According to r2SCAN+rVV10, orthorhombic MnScSn2Te5 in Cmc2_1 has an electrons per atom (filled shells, Mn 3d) of 5.4, a band centre from the Fermi level (filled shells, Mn 3d) of -3.17 eV, an electrons per atom (filled shells, Sc 3d) of 1.7, a band centre from the Fermi level (filled shells, Sc 3d) of -1.92 eV, an electrons per atom (filled shells, Sn 5s) of 1.8 and a band centre from the Fermi level (filled shells, Sn 5s) of -5.95 eV.